Computed values

CH3CH(CH2)CH3 transfer from adsorbed Al(CH3CH(CH2)CH3)(Cp) to the Al/Ru-terminated RuAl(110) surface leaving adsorbed Al(Cp)
functional: RPBE//rev-vdW-DF2
remark: an adsorbate's ring lies on the surface, and has nearly left its metal; the barrier may be far too high, as the top wasn't joined to the reactant; no saddle, as the path falls straight to the products
forward barrier on the proposed reaction coordinate, measured from the adsorbed reactant: 1.14 eV

reaction Rh(Me-amd)(CO)2* → Rh(CO)2* + Me-amd* on Rh(111) precovered with 5.1 C2H5 per nm², 1.57 nm² cell, Me-amd: N,N'-dimethylacetamidinate
functional: r2SCAN+rVV10//rev-vdW-DF2
remark: the same calculation in rev-vdW-DF2 missed its lab check on clean surfaces' barriers; a ligand is bound by another atom than usual; no saddle, and the path may rise further; the slab's lower magnetic state isn't used
forward barrier on the proposed reaction coordinate, measured from the adsorbed reactant: 1.33 eV

the reaction AlI3* → AlI2* + I* on Al/Rh-terminated RhAl(110) precovered with 4.9 I per nm², 1.01 nm² cell
functional: rev-vdW-DF2
remark: this method missed its lab check on clean surfaces' barriers; an adsorbed state may be short-lived; the barrier may be too high, as the path starts above the reactants' lowest state; no saddle, and the path may rise further
forward barrier on the proposed reaction coordinate, measured from the adsorbed reactant: 0.39 eV

bond cleavage in Al(CH3)2Cl* yielding Al(CH3)2* and Cl* on the Al/Sc-terminated (111) facet of Al3Sc decorated with Sc adatoms at 10.3 nm⁻², slab area 1.16 × 10⁻¹⁴ cm² per cell
functional: RPBE//rev-vdW-DF2
remark: the surface itself rearranges; the program warned about an electronic state; an adsorbed state may be short-lived; it may split as it lands; no saddle was found on the path
forward barrier on the proposed reaction coordinate, measured from the adsorbed reactant: 0.08 eV

bond-breaking step HCOOH* → COOH* + H* on iodine-precovered molybdenum (321), 5.4 I nm⁻², slab area 1.11 × 10⁻¹⁴ cm² per cell
functional: r2SCAN+rVV10//rev-vdW-DF2
remark: the same calculation in rev-vdW-DF2 missed its lab check on clean surfaces' barriers; the layer rearranges into a higher form than its reference, and a lower one may exist; no saddle, as the path falls straight to the products
forward barrier on the proposed reaction coordinate, measured from the adsorbed reactant: 0.33 eV
proposed-path E_max relative to infinitely separated product adsorbates: 0.94 eV

elementary step O3(ad) → O2(ad) + O(ad) on acac-modified Ir(111) (ligand density 1.9 nm⁻²), 1.61 nm² cell, acac: acetylacetonate
functional: optB88-vdW//rev-vdW-DF2
remark: the same calculation in rev-vdW-DF2 missed its lab check on clean surfaces' barriers; an adsorbed state may be short-lived; it may split as it lands; no saddle was found on the path
forward barrier on the proposed reaction coordinate, measured from the adsorbed reactant: 0.00 eV

bond-breaking step RuOF4* → RuF4* + O* on silicon-precovered ruthenium (0001), 11.8 Si nm⁻², slab area 1.02 × 10⁻¹⁴ cm² per cell
functional: r2SCAN+rVV10//rev-vdW-DF2
remark: the same calculation in rev-vdW-DF2 missed its lab check on clean surfaces' barriers; the surface itself rearranges; an adsorbed state may be short-lived; it may split as it lands; the layer has a lower arrangement that the search missed; no saddle was found on the path; further bonds break past the saddle
forward barrier on the proposed reaction coordinate, measured from the adsorbed reactant: 0.00 eV

Co(CH2CHCH2)(CO)3_ad → Co(CH2CHCH2)(CO)2_ad + CO_ad on I-precovered CoSi2(111) (Si-term., 6.1 I_ad/nm²), slab area 1.49 × 10⁻¹⁴ cm² per cell
functional: r2SCAN+rVV10//rev-vdW-DF2
remark: the same calculation in rev-vdW-DF2 missed its lab check on clean surfaces' barriers; the barrier may be far too high, as the path may not begin at the reactant's lowest pose; the layer rearranges into a higher form than its reference, and a lower one may exist; the search may have missed a lower arrangement of the layer; no saddle was found on the path
forward barrier on the proposed reaction coordinate, measured from the adsorbed reactant: 0.30 eV
energy of the highest point on the proposed path relative to the gas-phase reactant: -0.21 eV